First-principles data

An N atom (bonded to 2 C and Si, and to In of the surface; one of 2 alike) of intact adsorbed SiMe2(NMe2)2 on In2O3(111) (bixbyite, clean surface) (at a coverage of 0.56/nm²) was studied in HSE06 ΔSCF on r2SCAN+rVV10 geometries (remark: its lab check passed, but had no case like this), where its core-level N 1s binding energy (from the vacuum level of the adsorbate-free surface, calibrated to one measured line) equals 404.93 eV.

Within rev-vdW-DF2, the reaction Si3H8* → SiH3SiHSiH3* + H* on Ni-terminated δ-Ni2Si(100) (axes b < a < c) precovered with 5.7 CO per nm² (1.05 nm² cell) (remark: this method missed its lab check on clean surfaces' barriers) is found to have an energy of the transition state relative to the gas-phase reactant of -1.05 eV and an energy of the transition state less that on the clean surface, both relative to the gas of 1.96 eV.

Within r2SCAN-D4/SMD//B3LYP-D4 with 12 explicit outer waters, the ligand-exchange equilibrium [Te(HPO4)(OH)5]⁻ + H3PO4 ⇌ [TeO(H2PO4)2(OH)3]⁻ + H2O in water (ligand, in any protonation state: phosphate) (remark: not checked against measurements, and ωB97M-V/SMD's mean absolute error on binding constants is 2.5 log units; a species may have a lower form) is found to have a log10 of the equilibrium constant at 25 °C of -1.2.

an added Bi atom in a-SiN:H (H content 20 at.%) (q = +2 e, Fermi level in mid-gap, arithmetic mean over the global-minimum sites of the cells) was studied in r2SCAN+rVV10 on r2SCAN geometries (remark: not checked against measurements; the glass is a bond-switching model; the guest binds to a flaw of the glass in some cells), where its solution energy (against bulk Bi) equals 3.48 eV and its solution energy (against a free Bi atom) equals 0.93 eV.

Within r2SCAN+rVV10, Ta(NtBu)(NEt2)3 adsorbed on fluorinated bixbyite Y2O3(111), with 3.1 bridging F per nm² (undissociated, 0.52 molecules/nm²) (remark: not checked against measurements; a bond of the surface opens) is found to have an adsorption energy (negative if bound) of -1.81 eV.

The S-Si pair (SO–SiHf) in monoclinic HfO2 (+1 charge state, spin-1/2, at the O site with 4 Hf neighbors at an average distance of 2.20 Å, near-C1 symmetry) was studied in PBEsol on HSE06 geometries (remark: this charge is never the stable one), where its net spin on all the Hf atoms equals 0.05 electrons, its net spin on all the O atoms equals 0.51 electrons, its net spin on all the S atoms equals 0.45 electrons and its net spin on all the Si atoms equals 0.00 electrons.

Within HSE06, C on Si's site near the interface of nitrided SiO2 on the polar faces of 4H-SiC (0.9 Å into the amorphous SiO2 from interface 2, the C face, (000-1), of 4H-SiC against nitrided SiO2, at a site bonded to 1 C + 3 O) (remark: one site in one model; a metastable level; includes a wider rearrangement of the stack; its depth differs with its charge; this method missed its lab check) is found to have a transition level above valence band of 4H-SiC (-1/-2) of 2.49 eV, a transition level below conduction band of 4H-SiC (-1/-2) of 0.65 eV, a transition level above valence band of amorphous SiO2 (-1/-2) of 4.76 eV and a transition level below conduction band of amorphous SiO2 (-1/-2) of 2.71 eV.

Within PBEsol on rescaled r2SCAN geometries, cleavage on the (111) plane of Pt3Ti [Pm-3m] (L12 structure, cut between atomic planes 2.26 Å apart, with Pt and Ti outermost on both sides) (remark: not checked against measurements) is found to have a relaxed work of separation (both faces together, in the 1×1 cell) of 3.96 J/m², a rigid work of separation (both faces together, unrelaxed) of 4.24 J/m² and a peak traction (in rigid separation, estimated at r2SCAN's peak opening) of 32.5 GPa.

The Pd interstitial (Pd_i) in rhombohedral Sb2Te3 [R-3m] was studied in DD-RSH-CAM (remark: a lower state may be missing; a further charge may be stable; this method missed its lab check), where its only stable charge equals 0.00 e.

Within DD-PBE0 on HSE06 geometries, substitutional vanadium on the B site in BN [F-43m] (charge -1, spin 3/2, about C3v symmetry, nucleus: N with 3 B at 1.50 to 1.51 Å and 1 V at 1.86 Å, 1.86 Å from the atom with the most spin, mean of 3 alike) is found to have an isotropic ¹⁴N hyperfine coupling a of -2.96 MHz, an axial ¹⁴N hyperfine coupling b (A∥ = a + 2b) of -0.30 MHz, a quadrupole coupling eQVzz/h of ¹⁴N of -2.57 MHz and a net spin on the atom (in its Voronoi cell) of 0.041 electrons.

Ta on a lattice site (TaGe) in Ge (charge state -1, 2 unpaired electrons) was studied in HSE06 (partly with r2SCAN force constants) + T-matrix (remark: not checked against measurements; leaves out scattering by the defect's spin or reorientation; from a small supercell, whose images affect the defect strongly), where its lowest resonant phonon-scattering frequency (sharp or broad, from the scattering phase shifts) equals 1.8 THz.

Within PBEsol, amorphous solid Ta45Al30N25 (structure obtained by quenching the liquid) (remark: a learned potential made the glass) is found to have a density of 10.8 g/cm³.

Within rev-vdW-DF2//r2SCAN+rVV10, the etch step (*O)3Si(OCH3) + HF(g) + H2O(g) → (*O)2SiF(OCH3) + *OH + H2O(g) (HF breaking the Si-O back bond, with H2O as the proton's relay) on α-cristobalite SiO2(101) with 4.9 single silanols per nm² (1.63 nm² cell) (remark: r2SCAN+rVV10 missed its lab check on barriers; the product is barely a minimum) is found to have a reverse barrier (from the adsorbed products) of -0.02 eV.

the reaction Ti(CH3)2Cp2* → Ti(CH3)2(Cp)* + (Cp)* on Si-terminated C54-TiSi2(111) precovered with 2.8 (Cp) per nm² (surface cell area 1.82 nm²) was studied in harmonic transition-state theory on rev-vdW-DF2 (remark: this method missed its lab check on clean surfaces' barriers; may be too fast, as any rise to the separated fragments isn't counted), where its log10 of the forward rate constant in s⁻¹ (200 °C) equals -10.6, its log10 of the forward rate constant in s⁻¹ (300 °C) equals -6.6, its log10 of the forward rate constant in s⁻¹ (400 °C) equals -3.8 and its log10 of the reaction probability per collision from the gas (300 °C, if the layer doesn't block it) equals -17.7.

Within r2SCAN+rVV10, a t-HfO2 (101) slab in vacuum (P42/nmc, 6 cation layers) (indexed on a 3.6 × 3.6 × 5.2 Å cell, bare, doped with 1 Al for Hf and 1 interstitial H per 45 Å² cell, dopants in the middle layers) (remark: not checked against measurements; the doped film is only metastable) is found to have a mean change on doping in the bond vectors of cation layer 1 (counted from the surface, mean of both faces) of 0.23 Å, a mean change on doping in the bond vectors of cation layer 2 (counted from the surface, mean of both faces) of 0.22 Å and a mean change on doping in the bond vectors of cation layer 3 (counted from the surface, mean of both faces) of 0.22 Å.

the P_Ge–H complex near the Ge(001)/GeO2 interface (at a depth of 3.6 Å in the Ge from interface 1) was studied in HSE06 (remark: one site in one model; not checked against measurements), where its passivation reaction energy (negative if exothermic) exchanging atoms with H2 molecules (Fermi level at mid-gap of Ge) equals 0.61 eV.

Within rev-vdW-DF2, the reaction Rh(cod)(Cp)* → Rh(cyclo[CCHCHCHCH])(cod)* + H* on Rh(211) precovered with 7.9 NH per nm² (1.78 nm² cell, cod: 1,5-cyclooctadiene) (remark: this method missed its lab check on clean surfaces' barriers; it binds differently on the clean surface) is found to have an energy of the transition state less that on the clean surface, both relative to the gas of 2.65 eV.

A vacancy on Sb's site in zinc-blende GaSb [F-43m] (charge +1, no free-carrier scattering) was studied in PBEsol (partly with r2SCAN force constants) + T-matrix and Boltzmann transport (remark: the same calculation in r2SCAN missed its lab check on dopants that give free carriers; the defect's scattering is probably a little low; from a small supercell, whose images affect the defect strongly; the host's gap nearly or wholly closes in this functional; a lower structure may have been missed; this charge state may not be the stable one), where its lattice thermal conductivity at 300 K (1e17 defects/cm³) equals 29.4 W/(m K), its lattice thermal conductivity at 300 K (1e18 defects/cm³) equals 26.4 W/(m K), its lattice thermal conductivity at 300 K (1e19 defects/cm³) equals 18.1 W/(m K), its lattice thermal conductivity at 300 K (1e20 defects/cm³) equals 8.13 W/(m K) and its lattice thermal conductivity at 300 K (1e21 defects/cm³) equals 2.64 W/(m K).

the reaction SiClI3* → SiClI2* + I* on Ni/Si-terminated NiSi(010) (axes b < a < c) was studied in r2SCAN+rVV10//rev-vdW-DF2 (remark: the same calculation in rev-vdW-DF2 missed its lab check; it probably has a faster way to split; no saddle, as the path falls straight to the products; a reactant or product has no intact minimum), where its energy of the proposed path's top relative to the gas-phase reactant equals -1.44 eV.

Within r2SCAN+rVV10 on rescaled r2SCAN geometries, the V_Si–Cl complex in Ti5Si3 [P63/mcm] (remark: not checked against measurements) is found to have a log10 of the vacancies per host atom needed to trap half of the Cl (100 °C) of -14.9, a log10 of the vacancies per host atom needed to trap half of the Cl (400 °C) of -8.9 and a log10 of the vacancies per host atom needed to trap half of the Cl (800 °C) of -6.1.

A Zn atom (bonded to 4 O; 3.90 Å from the defect) at interstitial H (charge -1; as H on metal; nearest metals Ga at 1.6 Å, In at 1.9 Å, Zn at 2.7 Å, Zn at 3.0 Å and Ga at 3.2 Å) in amorphous indium gallium zinc oxide with an atomic ratio of In:Ga:Zn = 2:1:3 was studied in r²SCAN (remark: not checked against measurements; a learned potential made the glass; usually not the lowest form at this charge; without the cell's charged background, about 0.2 eV higher per unit of positive charge; with the core hole its sign may differ), where its initial-state Zn 1s binding-energy shift (relative to its element's mean in the defect-free film) equals -0.20 eV and its initial-state Zn 1s binding-energy shift (relative to the same atom without the defect) equals -0.08 eV.

A Ga atom (neighbours O at 1.89, 1.89 and 1.91 Å; H at 1.56 Å; nearest metal Ga at 2.78 Å; 1.56 Å from the defect) at an O vacancy holding one H (charge 0; as H on metal; the missing O was bonded to 1 Ga and 2 Zn; nearest metals Ga at 1.7 Å, Zn at 2.8 Å, Zn at 2.8 Å, In at 3.0 Å and In at 3.6 Å) in underdense amorphous InGaZnO4 of density 4.75 g/cm³ was studied in LAK on r2SCAN geometries (remark: not checked against measurements; a learned potential made the glass; the isotropic part lacks core polarization; this form is never the stable one in HSE06), where its isotropic ⁶⁹Ga hyperfine coupling equals 20.7 MHz, its principal ⁶⁹Ga hyperfine value (smallest in size) equals 17.7 MHz, its principal ⁶⁹Ga hyperfine value (middle in size) equals 18.2 MHz and its principal ⁶⁹Ga hyperfine value (largest in size) equals 26.1 MHz.

polar orthorhombic (Pca21) HfO2 with Gd on 12.5% of the cation sites and compensating vacancies on 3.12% of the O sites (clamped to the polar phase's (001) plane at 0% biaxial strain, in its own lowest orientation, one quasi-random Hf28Gd4O62 cell) was studied in r2SCAN+rVV10, where its effective coordination number of Gd equals 6.8, its mean bond length of Gd equals 2.317 Å, its effective coordination number of Hf equals 6.5, its mean bond length of Hf equals 2.125 Å, its effective coordination number of O equals 3.3 and its mean bond length of O equals 2.138 Å.

the Si-Si cleavage reaction between F⁻(aq) and the SiF3-SiH2F cluster model of silicon (with 3 extra explicit water molecules and 1 M etchant, via an associative route) was studied in r2SCAN-D4/SMD//B3LYP-D4 (remark: this method missed its lab check; the change with temperature is unreliable; rough, as its top isn't a saddle), where its log10 of the Eyring rate per bond in s⁻¹ (80 °C, 1 mol/L of etchant) equals 2.1.